DFT results

## Al3Co8CuTa4 [Pm-3m, No. 221], j: 0.44, double counting: fixed, bands: pbesol, kelvin: 600
PBEsol+DMFT at 600 K with J = 0.44 eV and a fixed double counting, paramagnetic results
paramagnetic DMFT band gap: 0.0 eV
effective mass enhancement from dynamical mean-field theory: 1.47
DMFT electronic specific heat coefficient per formula unit: 73.8 mJ/(mol K²)
largest PM-state long-lived site magnetic moment along one axis calculated with DMFT: 0.30 μ_B
highest DMFT-calculated instantaneous local moment along the quantization axis: 1.37 μ_B

## AlMn6Nb2Ti3 [P-3m1, No. 164], double counting: fixed, bands: r2scan, kelvin: 600
r2SCAN+DMFT at 600 K with a fixed double counting, paramagnetic results
paramagnetic DMFT band gap: 0.0 eV
largest PM-state long-lived site magnetic moment along one axis calculated with DMFT: 0.63 μ_B
highest DMFT-calculated instantaneous local moment along the quantization axis: 2.13 μ_B

## MgFeAl2 [Cmcm], double counting: fixed, bands: pbesol, kelvin: 600
PBEsol+DMFT at 600 K with a fixed double counting, paramagnetic results
paramagnetic DMFT band gap: 0.0 eV
effective mass enhancement from dynamical mean-field theory: 2.11
DMFT electronic specific heat coefficient per formula unit: 14.4 mJ/(mol K²)
largest PM-state long-lived site magnetic moment along one axis calculated with DMFT: 0.77 μ_B
highest DMFT-calculated instantaneous local moment along the quantization axis: 1.79 μ_B

## B3CoFe2Ni3 [Fmmm, No. 69], double counting: fixed, bands: r2scan, kelvin: 600
r2SCAN+DMFT at 600 K with a fixed double counting, paramagnetic results
paramagnetic DMFT band gap: 0.0 eV
largest PM-state long-lived site magnetic moment along one axis calculated with DMFT: 0.92 μ_B
highest DMFT-calculated instantaneous local moment along the quantization axis: 1.95 μ_B

## pyrochlore La2Mo2O7, double counting: following, bands: r2scan, kelvin: 600
r2SCAN+DMFT at 600 K, paramagnetic results
paramagnetic DMFT band gap: 0.0 eV
largest PM-state long-lived site magnetic moment along one axis calculated with DMFT: 1.72 μ_B
highest DMFT-calculated instantaneous local moment along the quantization axis: 2.16 μ_B

## Cr3Ge3HfTi2 [Amm2, No. 38], double counting: fixed, bands: pbesol, kelvin: 600
PBEsol+DMFT at 600 K with a fixed double counting, paramagnetic results
paramagnetic DMFT band gap: 0.0 eV
effective mass enhancement from dynamical mean-field theory: 3.06
DMFT electronic specific heat coefficient per formula unit: 139.5 mJ/(mol K²)
long-time μ_loc (DMFT): 1.85 μ_B
DMFT instantaneous local magnetic moment: 2.7 μ_B

## Ge4La3Rh2 [C2/m, No. 12]
r2SCAN+DMFT at 600 K with a fixed double counting, paramagnetic results
paramagnetic DMFT band gap: 0.0 eV
effective mass enhancement from dynamical mean-field theory: 1.03
DMFT electronic specific heat coefficient per formula unit: 9.5 mJ/(mol K²)
highest DMFT-calculated instantaneous local moment along the quantization axis: 1.21 μ_B
largest PM-state long-lived site magnetic moment along one axis calculated with DMFT: 0.04 μ_B

## Cr2Ge3Sn2Ti4 [Ibam, No. 72], double counting: fixed, bands: pbesol, kelvin: 600
PBEsol+DMFT at 600 K with a fixed double counting, paramagnetic results
paramagnetic DMFT band gap: 0.0 eV
effective mass enhancement from dynamical mean-field theory: 1.94
DMFT electronic specific heat coefficient per formula unit: 41.8 mJ/(mol K²)
long-time μ_loc (DMFT): 1.59 μ_B
DMFT instantaneous local magnetic moment: 2.58 μ_B

## CGaV2 [P63/mmc, No. 194]
r2SCAN+DMFT at 600 K with a fixed double counting, paramagnetic results
paramagnetic DMFT band gap: 0.0 eV
effective mass enhancement from dynamical mean-field theory: 1.21
DMFT electronic specific heat coefficient per formula unit: 6.2 mJ/(mol K²)
highest DMFT-calculated instantaneous local moment along the quantization axis: 1.77 μ_B
largest PM-state long-lived site magnetic moment along one axis calculated with DMFT: 0.15 μ_B

## MnNi2V5 [P-4m2, No. 115], double counting: fixed, bands: pbesol, kelvin: 600
PBEsol+DMFT at 600 K with a fixed double counting, paramagnetic results
paramagnetic DMFT band gap: 0.0 eV
effective mass enhancement from dynamical mean-field theory: 1.55
DMFT electronic specific heat coefficient per formula unit: 58.9 mJ/(mol K²)
largest PM-state long-lived site magnetic moment along one axis calculated with DMFT: 1.03 μ_B
highest DMFT-calculated instantaneous local moment along the quantization axis: 2.25 μ_B

## Bi2Co2Pd [I4/mmm, No. 139], double counting: fixed, bands: r2scan, kelvin: 600
r2SCAN+DMFT at 600 K with a fixed double counting, paramagnetic results
paramagnetic DMFT band gap: 0.0 eV
largest PM-state long-lived site magnetic moment along one axis calculated with DMFT: 0.96 μ_B
highest DMFT-calculated instantaneous local moment along the quantization axis: 1.63 μ_B

## Y2Mn3Ni [R-3m], double counting: fixed, bands: r2scan, kelvin: 600
r2SCAN+DMFT at 600 K with a fixed double counting, paramagnetic results
paramagnetic DMFT band gap: 0.0 eV
largest PM-state long-lived site magnetic moment along one axis calculated with DMFT: 2.82 μ_B
highest DMFT-calculated instantaneous local moment along the quantization axis: 3.20 μ_B

## Bi3Co2Rh [P63/mcm, No. 193], double counting: fixed, kelvin: 600
PBEsol+DMFT at 600 K with a fixed double counting, paramagnetic results
paramagnetic DMFT band gap: 0.0 eV
effective mass enhancement from dynamical mean-field theory: 1.60
DMFT electronic specific heat coefficient per formula unit: 22.1 mJ/(mol K²)
largest PM-state long-lived site magnetic moment along one axis calculated with DMFT: 0.47 μ_B
highest DMFT-calculated instantaneous local moment along the quantization axis: 1.48 μ_B

## LuScCr4Si4 [P4/mmm], double counting: fixed, bands: pbesol, kelvin: 600
PBEsol+DMFT at 600 K with a fixed double counting, paramagnetic results
paramagnetic DMFT band gap: 0.0 eV
effective mass enhancement from dynamical mean-field theory: 2.07
DMFT electronic specific heat coefficient per formula unit: 72.7 mJ/(mol K²)
largest PM-state long-lived site magnetic moment along one axis calculated with DMFT: 1.03 μ_B
highest DMFT-calculated instantaneous local moment along the quantization axis: 2.22 μ_B

## BaFe4Sb12 [Im-3], double counting: fixed, bands: r2scan, kelvin: 600
r2SCAN+DMFT at 600 K with a fixed double counting, paramagnetic results
paramagnetic DMFT band gap: 0.0 eV
experiment: BaFe4Sb12 (filled skutterudite, Im-3): band gap 0 eV (a metal, no gap)

## Ti6Cr6SnGe5 [P-62m], double counting: fixed, bands: pbesol, kelvin: 600
PBEsol+DMFT at 600 K with a fixed double counting, paramagnetic results
paramagnetic DMFT band gap: 0.0 eV
effective mass enhancement from dynamical mean-field theory: 3.05
DMFT electronic specific heat coefficient per formula unit: 262.7 mJ/(mol K²)
long-time μ_loc (DMFT): 1.87 μ_B
DMFT instantaneous local magnetic moment: 2.73 μ_B

## Ba2MoO6Tc [P4/mmm, No. 123], double counting: following, bands: r2scan, kelvin: 600
r2SCAN+DMFT at 600 K, paramagnetic results
paramagnetic DMFT band gap: 0.0 eV
long-time μ_loc (DMFT): 1.99 μ_B
DMFT instantaneous local magnetic moment: 2.44 μ_B

## CoLa11NiSb10Te [P1, No. 1], double counting: fixed, bands: r2scan, kelvin: 600
r2SCAN+DMFT at 600 K with a fixed double counting, paramagnetic results
paramagnetic DMFT band gap: 0.0 eV
largest PM-state long-lived site magnetic moment along one axis calculated with DMFT: 1.28 μ_B
highest DMFT-calculated instantaneous local moment along the quantization axis: 1.67 μ_B

## C3Nb2Ta [C2/m, No. 12]
r2SCAN+DMFT at 600 K with a fixed double counting, paramagnetic results
paramagnetic DMFT band gap: 0.0 eV
effective mass enhancement from dynamical mean-field theory: 1.04
DMFT electronic specific heat coefficient per formula unit: 4.2 mJ/(mol K²)
highest DMFT-calculated instantaneous local moment along the quantization axis: 1.64 μ_B
largest PM-state long-lived site magnetic moment along one axis calculated with DMFT: 0.08 μ_B

## Ru3SiV2 [P-3m1, No. 164], double counting: fixed, bands: r2scan, kelvin: 600
r2SCAN+DMFT at 600 K with a fixed double counting, paramagnetic results
paramagnetic DMFT band gap: 0.0 eV
effective mass enhancement from dynamical mean-field theory: 1.28
DMFT electronic specific heat coefficient per formula unit: 15.9 mJ/(mol K²)
largest PM-state long-lived site magnetic moment along one axis calculated with DMFT: 0.30 μ_B
highest DMFT-calculated instantaneous local moment along the quantization axis: 1.83 μ_B

## BaTi2Sb2 [I4/mmm], double counting: fixed, bands: r2scan, kelvin: 600
r2SCAN+DMFT at 600 K with a fixed double counting, paramagnetic results
paramagnetic DMFT band gap: 0.0 eV
effective mass enhancement from dynamical mean-field theory: 1.46
DMFT electronic specific heat coefficient per formula unit: 23.0 mJ/(mol K²)
largest PM-state long-lived site magnetic moment along one axis calculated with DMFT: 0.51 μ_B
highest DMFT-calculated instantaneous local moment along the quantization axis: 1.68 μ_B

## CoIr2Ni [I-4m2, No. 119], double counting: fixed, bands: pbesol, kelvin: 600
PBEsol+DMFT at 600 K with a fixed double counting, paramagnetic results
paramagnetic DMFT band gap: 0.0 eV
effective mass enhancement from dynamical mean-field theory: 1.42
DMFT electronic specific heat coefficient per formula unit: 15.0 mJ/(mol K²)
largest PM-state long-lived site magnetic moment along one axis calculated with DMFT: 0.43 μ_B
highest DMFT-calculated instantaneous local moment along the quantization axis: 1.55 μ_B

## Nb2S8Ta2Ti [P-6m2, No. 187], double counting: fixed, bands: pbesol, kelvin: 600
PBEsol+DMFT at 600 K with a fixed double counting, paramagnetic results
paramagnetic DMFT band gap: 0.0 eV
effective mass enhancement from dynamical mean-field theory: 1.75
DMFT electronic specific heat coefficient per formula unit: 20.3 mJ/(mol K²)
largest PM-state long-lived site magnetic moment along one axis calculated with DMFT: 0.64 μ_B
highest DMFT-calculated instantaneous local moment along the quantization axis: 1.66 μ_B

## Fe2GeLaRh2Si3Y [P4mm, No. 99], double counting: fixed, bands: pbesol, kelvin: 600
PBEsol+DMFT at 600 K with a fixed double counting, paramagnetic results
paramagnetic DMFT band gap: 0.0 eV
effective mass enhancement from dynamical mean-field theory: 1.30
DMFT electronic specific heat coefficient per formula unit: 16.5 mJ/(mol K²)
largest PM-state long-lived site magnetic moment along one axis calculated with DMFT: 0.40 μ_B
highest DMFT-calculated instantaneous local moment along the quantization axis: 1.75 μ_B